Computed values

ZnCd4S2Se3 (space group R3m) (-1% biaxial strain in the (0001) plane) was studied in PET-OMAD-S (machine-learned potential), where its E_strain equals 1.452 meV/atom and its mean in-plane stress (negative in compression) equals -0.923 GPa.

Ru2Ni (space group P-3m1) (+1.6% biaxial strain in the (0001) plane) was studied in r²SCAN (remark: doubtful), where its E_strain equals 12.32 meV/atom.

chalcostibite copper antimony disulphide (+2.4% biaxial strain in the (100) plane) was studied in r²SCAN, where its E_strain equals 7.297 meV/atom and its mean in-plane stress (negative in compression) equals 2.145 GPa.

Within MACE-MPA-0 (machine-learned potential), Sr2TaNO3 (space group Cmcm) (-3.6% biaxial strain in the (010) plane, other dimensions held) is found to have an E_strain of 39.09 meV/atom and a mean in-plane stress (negative in compression) of -12.63 GPa.

Within PBEsol, zinc-blende AlP (space group F-43m) (+3.6% uniaxial strain along [111], other dimensions held) is found to have an E_strain of 13.15 meV/atom and a σ (uniaxial, tension positive) of 5.669 GPa.

Within PBEsol, Ge5Si3 (space group Pm) (+2.4% biaxial strain in the (001) plane) is found to have an E_strain of 13.56 meV/atom and a mean in-plane stress (negative in compression) of 3.987 GPa.

Within r²SCAN, cubic boron monoarsenide (space group F-43m) (-1% biaxial strain in the (110) plane) is found to have an E_strain of 3.298 meV/atom and a mean in-plane stress (negative in compression) of -3.830 GPa.

rock-salt indium mononitride (-2.4% biaxial strain in the (110) plane) was studied in r²SCAN, where its E_strain equals 18.37 meV/atom and its mean in-plane stress (negative in compression) equals -10.01 GPa.

AgHg2InSe4 (space group I-42m) (-2% biaxial strain in the (001) plane) was studied in PET-MAD-S 1.6 (machine-learned potential), where its E_strain equals 2.338 meV/atom and its mean in-plane stress (negative in compression) equals -0.653 GPa.

Within r²SCAN, In5PSb4 (space group R3m) (+3% biaxial strain in the (0001) plane) is found to have an E_strain of 16.96 meV/atom and a mean in-plane stress (negative in compression) of 2.603 GPa.

Within PBEsol+D3(BJ), wurtzite BP (space group P63mc) (+1.5% biaxial strain in the (10-10) plane, other dimensions held) is found to have an E_strain of 7.264 meV/atom and a mean in-plane stress (negative in compression) of 6.546 GPa.

Within r2SCAN+rVV10, NaInSe2 (space group P-3m1) (-3% biaxial strain in the (0001) plane, other dimensions held) is found to have an E_strain of 18.80 meV/atom and a mean in-plane stress (negative in compression) of -4.519 GPa.